First-principles data

## Sc2CoAl4Ge2 (I4/mmm), (100) surface, 4.0 Å thick
DFT-PBEsol results
surface energy: 1.61 J/m²

## Y3NiAl3Ge2 (P-62m), (10-10) surface, 17.9 Å thick
DFT-PBEsol results
surface energy: 1.27 J/m²

## Ga3NPSb (P3m1), (11-20) surface, 7.5 Å film
r²SCAN+SOC results
surface energy: 0.15 J/m²

## Y5SiSe5 (C2/m), (100) surface, 18.2 Å thick
SevenNet-l3i5 (machine-learned potential) results
surface energy: 0.92 J/m²

## TaNb2VN4 (P3m1), (11-20) surface, 7.2 Å thick
DFT-PBEsol results
surface energy: 3.17 J/m²

## ZnAlPS (R3m), (11-20) surface, 13.4 Å film
DFT (LDA) results
remark: doubtful: it includes the strain energy of another functional's geometry
surface energy: 0.85 J/m²

## Ca3YZr2N6 (C2/m), (010) surface, 15.1 Å thick
r²SCAN+D3(BJ) results
surface energy: 2.32 J/m²

## ThCr2Si2-type BaRu2As2 (I4/mmm), (101) surface, 7.8 Å thick
DFT-PBEsol results
surface energy: 1.44 J/m²